First-principles data

## rearranged amorphous InGaZnO<sub>4</sub> with OH, then modified by replacing OH with F (6.9 per nm²), recoil ejection of GaF from the surface, kick along the outward normal to the group GaF as a whole with ligands that it shared with its neighbours, which has 3 Ga-O, 1 Ga-F and 1 F-In bonds to the surface and whose Ga lies 1.70 Å below the highest atom, 1.16 nm² cell at 0 K, one trajectory after a recoil of 14.17 eV, the departing fragment being the kicked atoms with any ligands that hung on them, less any that have broken away
r2SCAN molecular dynamics results
remark: a learned potential made the glass
kinetic energy associated with the fragment's normal velocity at 9.58 fs: 12.12 eV
kinetic energy associated with the fragment's normal velocity at 20.52 fs: 9.08 eV
kinetic energy associated with the fragment's normal velocity at 32.73 fs: 7.12 eV
kinetic energy associated with the fragment's normal velocity at 46.6 fs: 5.74 eV
kinetic energy associated with the fragment's normal velocity at 61.71 fs: 4.92 eV
kinetic energy associated with the fragment's normal velocity at 78.16 fs: 3.69 eV

## HfO<sub>2</sub>(-111) (monoclinic), bare then modified, O ⟶ 2 F at 1.5 nm⁻², recoil ejection of HfF from the surface, kick along the outward normal to the group HfF as a whole with ligands that it shared with its neighbours, which has 6 Hf-O and 1 F-Hf bonds to the surface and whose Hf lies 1.93 Å below the highest atom, 1.31 nm² cell at 0 K, one trajectory after a recoil of 25.41 eV, the departing fragment being the kicked atoms with any ligands that hung on them, less any that have broken away
r2SCAN molecular dynamics results
kinetic energy associated with the fragment's normal velocity at 231.02 fs: 3.99 eV

## Si(100)-(2×1), with one F on each dimer atom, recoil ejection of SiF from the surface, kick 50° from the outward normal at a random open azimuth to the group SiF as a whole, which has 3 Si-Si bonds to the surface and whose Si lies 1.51 Å below the highest atom, 1.18 nm² cell at 0 K, one trajectory after a recoil of 7.925 eV, the departing fragment being the kicked atoms with any ligands that hung on them, less any that have broken away
r2SCAN molecular dynamics results
remark: may be off, as the trajectory didn't conserve energy well
kinetic energy associated with the fragment's normal velocity at 226.94 fs: 0.23 eV
kinetic energy associated with the fragment's normal velocity at 282.51 fs: 0.26 eV

## initially bare W(110), then modified (added H: 1.2 per nm²), recoil ejection of WH from the surface, kick along the outward normal to the group WH as a whole with ligands that it shared with its neighbours, which has 10 W-W and 2 H-W bonds to the surface and whose W lies 1.10 Å below the highest atom, 0.85 nm² cell at 0 K, one trajectory after a recoil of 10.74 eV, the departing fragment being the kicked atoms with any ligands that hung on them, less any that have broken away
r2SCAN molecular dynamics results
kinetic energy associated with the fragment's normal velocity at 177.79 fs: 0.81 eV
kinetic energy associated with the fragment's normal velocity at 239.74 fs: 0.44 eV
kinetic energy associated with the fragment's normal velocity at 317.54 fs: 0.29 eV

## beta-Si<sub>3</sub>N<sub>4</sub>(0001) covered with 6.0 NH<sub>2</sub> and 6.0 NH per square nanometre, then with 0.7 HF per square nanometre added, recoil ejection of SiF(NH2) from the surface, kick along the outward normal to the group SiF(NH2) as a whole, which has 2 Si-N bonds to the surface and whose Si lies 1.57 Å below the highest atom, 1.50 nm² cell at 0 K, one trajectory after a recoil of 13.35 eV, the departing fragment being the kicked atoms with any ligands that hung on them, less any that have broken away
r2SCAN molecular dynamics results
remark: may be off, as the trajectory didn't conserve energy well
kinetic energy associated with the fragment's normal velocity at 8.34 fs: 11.03 eV
kinetic energy associated with the fragment's normal velocity at 17.97 fs: 7.33 eV
kinetic energy associated with the fragment's normal velocity at 30.47 fs: 3.70 eV
kinetic energy associated with the fragment's normal velocity at 49.58 fs: 1.33 eV
kinetic energy associated with the fragment's normal velocity at 79.58 fs: 0.57 eV
kinetic energy associated with the fragment's normal velocity at 126.02 fs: 0.27 eV